DFT results

formula  symmetry  theory  result
rhombohedral Ni3O8  R-3  PBEsol+DMFT  maximum dynamically screened moment of a d shell in the paramagnetic state 1.265 Bohr magnetons; instantaneous d-shell moment (maximum over sites) 1.612 Bohr magnetons; mass enhancement m*/m 5.618
rhombohedral Ga7P2N4Sb  R3m  r²SCAN  volume 16.2 Å3/atom
tetragonal SrNi2Ga2  P4/nmm  HSE06  formation enthalpy -0.38 eV per atom
CaAg2C2O6  P-3  HSE06+BSE  binding energy Eb of the lowest-energy direct exciton 1.119 eV; energy of the first bright exciton 3.623 eV; n_BSE(589 nm) 1.804